Task: estimate the DFT (PBEsol) result for Sr2Pd2Ga (C2/c) (remark: without LO-TO splitting).
Answer: highest Γ-point phonon frequency 202 cm^-1

Task: estimate the HSE06 hybrid DFT result for the point defect Cr(Si) (site 1 of 2) in beta-diplatinum silicide (16.7% Cr-doped).
Answer: electronic density of states near the Fermi level (within about 0.4 eV) 0.263 states/eV per atom and near-E_F spin polarization 14.87 %